According to PBE+D3(BJ), W3MoS3Se5 [P3m1] (-3% uniaxial strain along [11-20]) has an E(ε) − E(0) of 12.11 meV/atom and a uniaxial tensile stress (negative in compression) of -7.013 GPa.

At the PET-OMAD-S (machine-learned potential) level, orthorhombic In2Al2N3P [#25] (+2.25% equibiaxial strain in (001), other strain components zero) shows an E(ε) − E(0) of 12.62 meV/atom and a mean in-plane stress (negative in compression) of 5.780 GPa.

According to DFT (LDA), rhombohedral ordered WSe0.25S1.75 [#160] (-1% biaxial strain parallel to (0001)) has an E(ε) − E(0) of 3.453 meV/atom and a mean in-plane stress (negative in compression) of -3.118 GPa.

At the GFN1-xTB (tight binding) level, rhombohedral ordered AlP0.5As0.5 [#166] (-1% biaxial strain parallel to (0001)) shows an E(ε) − E(0) of 1.307 meV/atom and a mean in-plane stress (negative in compression) of -1.257 GPa.

At the MACE-MPA-0 (machine-learned potential) level, orthorhombic ordered PbHf0.5Ti0.5O3 [#25] (+1.6% equibiaxial strain in (001), other strain components zero) shows an E(ε) − E(0) of 6.864 meV/atom and a mean in-plane stress (negative in compression) of 4.746 GPa.

At the r2SCAN+rVV10 level, rhombohedral Sb2Te3 (diantimony tritelluride) [#166] (-1.5% biaxial strain parallel to (0001)) shows an E(ε) − E(0) of 3.699 meV/atom and a mean in-plane stress (negative in compression) of -1.196 GPa.

At the PET-MAD-S 1.6 (machine-learned potential) level, tetragonal YScV2Si4S4 [#107] (+2.4% biaxial strain parallel to (001)) shows an E(ε) − E(0) of 13.99 meV/atom and a mean in-plane stress (negative in compression) of 5.583 GPa.

At the GFN1-xTB (tight binding) level, tsumoite (bismuth monotelluride) (+2.4% biaxial strain parallel to (0001)) shows an E(ε) − E(0) of 5.457 meV/atom and a mean in-plane stress (negative in compression) of 1.189 GPa.

At the SevenNet-0 (machine-learned potential) level, HfTiSi4 [Amm2] (+1% uniaxial strain along [001]) shows an E(ε) − E(0) of 0.424 meV/atom and a uniaxial tensile stress (negative in compression) of 0.911 GPa.

At the DFT (PBEsol) level, Bi2ScFeO6 [R3] (+3% biaxial strain in the (11-20) plane, other dimensions held) (remark: doubtful) shows an E(ε) − E(0) of 14.12 meV/atom.

According to PBEsol+SOC, CsCl-type LaHg [Pm-3m] (+3% biaxial strain in the (001) plane) (remark: doubtful) has an E(ε) − E(0) of 5.188 meV/atom.

According to MACE-MPA-0 (machine-learned potential), Ni3Al2Sb2 [Cm] (+3.6% shear strain between [001] and [010]) has an E(ε) − E(0) of 3.912 meV/atom and a shear stress τ of 2.140 GPa.

At the PET-OMat-S+D3(BJ) (machine-learned potential) level, rhombohedral ordered Mg0.5Zn0.5Se [#160] (under uniaxial strain of +1% in the [11-20] direction) shows an E(ε) − E(0) of 0.444 meV/atom and a uniaxial tensile stress (negative in compression) of 0.574 GPa.

According to SevenNet-0 (machine-learned potential), tetragonal NbZrO4 [#115] (+1.2% biaxial strain parallel to (001)) has an E(ε) − E(0) of 4.213 meV/atom and a mean in-plane stress (negative in compression) of 4.891 GPa.

According to rigid-ion Morse (force field), monoclinic MgZn5O6 [#8] (under uniaxial strain of -2.4% in the [100] direction) has an E(ε) − E(0) of 2.075 meV/atom and a uniaxial tensile stress (negative in compression) of -2.317 GPa.

At the DFT (PBEsol) level, rhombohedral Ge4Si3 [#160] (-2.4% biaxial strain parallel to (0001)) shows an E(ε) − E(0) of 16.23 meV/atom and a mean in-plane stress (negative in compression) of -5.092 GPa.

According to PET-OMAD-S (machine-learned potential), a 2D sheet of SnSb2Se2Te2 (uniaxial strain ε_xx = +1.6%, x ∥ shortest lattice vector) has an E(ε) − E(0) of 0.817 meV/atom and an in-plane uniaxial stress (+ tensile, − compressive) of 0.759 N/m.

According to MACE-MPA-0 (machine-learned potential), rhombohedral LiAgF2 [#166] (under uniaxial strain of -1% in the [1-100] direction) has an E(ε) − E(0) of 0.312 meV/atom and a uniaxial tensile stress (negative in compression) of -0.794 GPa.

At the rigid-ion Morse (force field) level, high-temperature clinoenstatite (magnesium metasilicate) [#15] (-3% biaxial strain parallel to (001)) shows an E(ε) − E(0) of 10.70 meV/atom and a mean in-plane stress (negative in compression) of -5.564 GPa.

According to Stillinger-Weber (force field), wurtzite CdS [P63mc] (+1.2% biaxial strain in the (11-20) plane) has an E(ε) − E(0) of 2.953 meV/atom and a mean in-plane stress (negative in compression) of 1.537 GPa.

According to DFT (r2SCAN), zinc-blende MnN [F-43m] (+1% biaxial strain in the (110) plane) has an E(ε) − E(0) of 1.572 meV/atom and a mean in-plane stress (negative in compression) of 2.798 GPa.

At the SevenNet-0 (machine-learned potential) level, monoclinic ordered K0.5Li0.5TaO3 [#5] (-1% biaxial strain parallel to (010)) shows an E(ε) − E(0) of 1.183 meV/atom and a mean in-plane stress (negative in compression) of -1.365 GPa.

According to MACE-MPA-0+D3(BJ) (machine-learned potential), trigonal LaLuO3 (lanthanum lutetium oxide) [#156] (+3% equibiaxial strain in (0001), other strain components zero) has an E(ε) − E(0) of 25.45 meV/atom and a mean in-plane stress (negative in compression) of 8.912 GPa.

According to PET-OMat-S (machine-learned potential), orthorhombic Co3NiB2 [#42] (under uniaxial strain of -0.75% in the [010] direction) has an E(ε) − E(0) of 0.569 meV/atom and a uniaxial tensile stress (negative in compression) of -2.717 GPa.

At the WC level, trigonal ordered Ga0.25Al0.75N [#156] (under uniaxial strain of +1.6% in the [0001] direction) shows an E(ε) − E(0) of 2.874 meV/atom and a uniaxial tensile stress (negative in compression) of 5.353 GPa.

At the DFT (PBEsol) level, hexagonal ordered Mg0.5Zn0.5 [#194] (+1% biaxial strain parallel to (0001)) (remark: doubtful) shows an E(ε) − E(0) of 1.211 meV/atom.

At the PET-OMat-S (machine-learned potential) level, rhombohedral RbLaS2 [#166] (+1% biaxial strain parallel to (0001)) shows an E(ε) − E(0) of 1.556 meV/atom and a mean in-plane stress (negative in compression) of 0.796 GPa.

At the PET-OMat-S (machine-learned potential) level, monoclinic MoCrBi4 [#5] (under uniaxial strain of +1% in the [001] direction) shows an E(ε) − E(0) of 0.552 meV/atom and a uniaxial tensile stress (negative in compression) of 0.703 GPa.

According to DFT (PBEsol), Ba2HfO4 [I4/mmm] (-3% uniaxial strain along [001]) has an E(ε) − E(0) of 9.187 meV/atom and a uniaxial tensile stress (negative in compression) of -5.988 GPa.

According to PET-OMat-S (machine-learned potential), Ru2Si [Pnma] (+2% biaxial strain in the (100) plane, other dimensions held) has an E(ε) − E(0) of 18.70 meV/atom and a mean in-plane stress (negative in compression) of 10.81 GPa.

According to SevenNet-l3i5 (machine-learned potential), Hf8Al4CN3 [P-3m1] (+4.5% biaxial strain in the (0001) plane, other dimensions held) has an E(ε) − E(0) of 63.09 meV/atom and a mean in-plane stress (negative in compression) of 12.60 GPa.

According to DFT (PBE), orthorhombic Sc3CoC4 [#71] (+2% biaxial strain parallel to (001)) has an E(ε) − E(0) of 10.39 meV/atom and a mean in-plane stress (negative in compression) of 7.398 GPa.